Calculated properties

Mo [Im-3m], randomly placed interstitial O atoms, 6.0 per 100 lattice sites by r2SCAN on PBEsol geometries (remark: not fully relaxed) -> approximate Mo share of the projected DOS at the Fermi level 99 %, approximate O share of the projected DOS at the Fermi level 1 %
gas-phase dissociative electron attachment e⁻ + CH3CF=CH2 → CH3CFCH⁻ (as loosely held pieces) + H, parent molecule: 2-fluoropropene by ωB97M-V//ωB97X-D3(BJ) (remark: not checked against measurements) -> thermochemical threshold at 0 K 2.91 eV
HI adsorbed on the clean Cu(111) surface, coverage 1.14 per nm², intact by r2SCAN+rVV10 (remark: at best metastable, as a reacted form is lower in r2SCAN+rVV10) -> deformation energy of the surface 0.02 eV, adsorbate deformation energy 0.00 eV, interaction energy between the deformed adsorbate and the deformed surface -0.46 eV, non-local van der Waals contribution to the adsorption energy -0.23 eV, change in vibrational zero-point energy (ZPE) due to adsorption 0.01 eV, maximum adsorbate vibrational wavenumber (harmonic approximation) 2174 cm^-1
the Σ87 (11 -7 2)[11-2] symmetric tilt grain boundary in bcc Ta by r2SCAN meta-GGA (remark: not checked against measurements) -> bulk work of separation W_sep for the same planes as the GB 5.59 J m⁻²
orthorhombic Nb2LaRb2O7 [Cmcm, No. 63], r2SCAN structure, axes c < b < a by HSE06 hybrid DFT -> specific Sharvin conductance, (001) plane 0.199 ×10¹⁵ S/m², specific Sharvin conductance, (100) plane 0.00125 ×10¹⁵ S/m², specific Sharvin conductance, (010) plane 0.192 ×10¹⁵ S/m², specific Sharvin conductance, (110) plane 0.186 ×10¹⁵ S/m², specific Sharvin conductance, (101) plane 0.193 ×10¹⁵ S/m², specific Sharvin conductance, (011) plane 0.192 ×10¹⁵ S/m²
amorphous 2:3:1 indium-gallium-zinc oxide, In atom (with a share of the trapped electrons; neighbours O at 2.15, 2.17, 2.18, 2.22 and 2.31 Å; nearest metal Ga at 2.84 Å; 2.53 Å from the defect) at an O vacancy holding one H (charge -1; as H on metal; the missing O was bonded to 1 In and 2 Ga; nearest metals Ga at 1.6 Å, Ga at 2.2 Å, In at 2.5 Å, Ga at 2.7 Å and Ga at 3.5 Å) by r2SCAN meta-GGA (remark: such values missed their lab check, which had only other elements; a learned potential made the glass; it may ionize in a larger cell; metals trap two of the electrons, and in HSE06 such forms are almost never as stable as charge +1) -> C_Q(¹¹⁵In) 178 MHz, electric field gradient asymmetry parameter 0.74
yttrium-doped wurtzite Al0.75Sc0.25N (16.7% of cation sites), (0001) film at -2% biaxial strain, one quasi-random Al28Sc12Y8N48 cell, lowest unconstrained path found for polarization reversal in 48 formula units by r2SCAN+rVV10 -> V_TS per cation 24.47 Å^3, transition-state c/a ratio 1.595, calculated energy gap (at the transition state) 3.2 eV
pair of neutral As and Pb atoms in vacuum, lowest electronic state found, head-on collision, by centre-of-mass energy by scalar-relativistic PBE0 (remark: not checked against measurements; lacks spin-orbit coupling, which matters here) -> distance of closest approach at 1 eV 1.934 angstrom, distance of closest approach at 3 eV 1.847 angstrom, distance of closest approach at 10 eV 1.672 angstrom, distance of closest approach at 30 eV 1.451 angstrom, distance of closest approach at 100 eV 1.181 angstrom
gas-phase dissociative ionization e⁻ + In(OiPr) → In + OiPr⁺ (rearranged) + 2 e⁻ by CCSD(T)//ωB97X-D3(BJ) (remark: not checked against measurements) -> thermochemical threshold at 0 K 9.24 eV
NiAs-type SnIr by r2SCAN (VASP) (remark: not checked against measurements) -> ρλ along the a axis at constant λ 10.0 ×10⁻¹⁶ Ω m², product of bulk resistivity and electron mean free path for current along c, with constant mean free path 15.0 ×10⁻¹⁶ Ω m², (ρ₀λ)_avg, average over transport directions, constant mean free path 11.2 ×10⁻¹⁶ Ω m²
4H-SiC, B(Si)-O(C) complex, in its lowest form at each charge by DD-r2SCAN (remark: not checked against measurements) -> E(1+/0) - E_VBM 2.93 eV, pressure coefficient of the (+1/0) charge transition level with respect to the valence band edge 6 meV/GPa, d(E_C − E_T)/dp, +1/0 level -3 meV/GPa
baddeleyite-type HfO2, Au(i), net spin 0 μB at charge +3 and 1 μB at charge +2 by HSE06 hybrid DFT (remark: one charge is never the lowest (negative U); such values missed their lab check) -> photoluminescence linewidth at 0 K for recombination of a conduction-band electron with the defect in charge state +3 0.66 eV
SiMe3(NMe2) adsorbed on β-Si3N4(0001) with 6.0 F and 6.0 NH per nm², coverage 0.67 per nm², intact by RPBE-D3//r2SCAN+rVV10 (remark: not checked against measurements) -> adsorption energy (negative if bound) -0.49 eV
bare Co(0001), Cl atom (in Cl3Hf; bonded to Hf; one of 2 alike) of the adsorbed product of the step HfCl4 → HfCl3* + Cl*, coverage 1.19 per nm² by r2SCAN ΔSCF on r2SCAN+rVV10 geometries (remark: its lab check passed, but had no case like this; the product may have lower forms) -> Cl 2p3/2 XPS peak position on a Fermi-referenced binding-energy scale calibrated with one measured line 198.76 eV
zero-bias junction of w-Al0.67Sc0.33N(0001) with C-terminated TiC(111) on both sides, 8 cation planes thick, ordered alloy with zigzag chains of the rarer cation, rock-salt TiC strained to fit the film, single domain by PBEsol in Quantum ESPRESSO on r2SCAN+rVV10 geometries (remark: the same calculation in HSE06 missed its lab check; the electrode is strained by up to 7.1%; an electrode reconstructed; an interface reacted; a band edge is near the Fermi level in r2SCAN+rVV10, so carriers may spill into the film) -> φ_Bn at the interface where P points from the electrode into the film 2.49 eV, E_C − E_F at the interface that the polarisation points towards 1.13 eV, hole Schottky barrier height with polarization pointing away from the interface -0.07 eV, p-type SBH (polarization into the interface) 1.30 eV
elementary step CH3CH* + * → CH2CH* + H* on Ir(111) by optB88-vdW//rev-vdW-DF2 (remark: the same calculation in rev-vdW-DF2 missed its lab check) -> activation barrier relative to the adsorbed reactant 0.43 eV
anatase TiO2 [I41/amd], interstitial Pt by DD-RSH-CAM (remark: a lower state may be missing; an unsure finite-size correction; the carriers may be the host's own; a charge may not be stable; this method missed its lab check on levels) -> zero-phonon line (ZPL) for electron capture at q = +5 4.01 eV, Franck-Condon shift d_FC for capture of an electron by a center of charge +5 1.08 eV, mean phonon energy E_ph for capture of an electron by the +5 charge state 68 meV, lower-bound Huang-Rhys factor for capture of an electron by the defect with charge +5 15.7, classical nonradiative multiphonon (NMP) barrier for electron capture in charge state +5 2.00 eV, PL peak position for radiative electron capture by the +5 charge state 2.93 eV
InGaZnO4 quenched into the amorphous state at 270 K ps⁻¹, O atom (of a hydroxyl; neighbours Ga at 2.01 Å (which has 4 O), Zn at 2.09 Å (5 O), In at 2.23 Å (5 O); H at 0.975 Å; 0.98 Å from the defect) at an O vacancy holding two H (charge +2; as one H on metal and a hydroxyl; the missing O was bonded to 2 In, 1 Ga and 1 Zn; nearest metals Ga at 1.7 Å, Zn at 2.2 Å, In at 2.3 Å, In at 2.3 Å and In at 3.7 Å) by r2SCAN ΔSCF (remark: a learned potential made the glass; without the cell's charged background, about 0.2 eV higher per unit of positive charge) -> O 1s core-level binding energy shift relative to the O average in the defect-free film 1.69 eV
(10-14)-oriented MgCl2 surface, reaction Mg* + 2 Cl* + 2 H2(g) → Mg vacancy + MgH2(g) + 2 HCl(g) at a top Mg atom (originally bonded to 5 Cl), 1.56 nm² cell by RPBE//r2SCAN+rVV10 (remark: r2SCAN+rVV10 missed its lab check on which materials etch) -> energy change of the overall reaction per etched atom 5.57 eV
stepped H-covered Si(001)-(2×1) with SB steps of the rebonded type, reaction H* + H* → H2(g) (recombinative desorption) at two neighbouring rebonded atoms at a step's foot (Ge-H and Ge-H), 4.73 nm² cell by RPBE//r2SCAN+rVV10 (remark: not checked against measurements) -> reaction energy with products at infinite separation 1.35 eV, energy of reaction to the adsorbed products (desorption not included) 1.37 eV, desorption energy of the gaseous product -0.02 eV
Cl atom transfer from adsorbed RuCl3 to the Al-terminated RuAl(100) surface, leaving RuCl2* by r2SCAN+rVV10//rev-vdW-DF2 (remark: this method puts whole depositions too far uphill; a bond is so stretched that an adsorbate may be little more than its pieces) -> reaction energy with each species adsorbed separately -0.52 eV
*Al(C2H5)Cl → *Al(C2H5) + *Cl on the Al/Ni-terminated NiAl(110) facet by rev-vdW-DF2 (remark: this method puts whole depositions too far uphill) -> reaction energy with each species adsorbed separately 0.43 eV
gas-phase dissociation InMe(tBu) → In(tBu) + CH3 by B2GP-PLYP-D3(BJ)//ωB97X-D3(BJ) (remark: not checked against measurements) -> energy required to break the bond at T = 0 K 1.07 eV
gaseous GeH2F2, name: difluorogermane by ωB97X-D3(BJ) -> Ge Hirshfeld charge 0.54 e, charge on each hydrogen atom by Hirshfeld partitioning -0.03 e, charge on each fluorine atom by Hirshfeld partitioning -0.24 e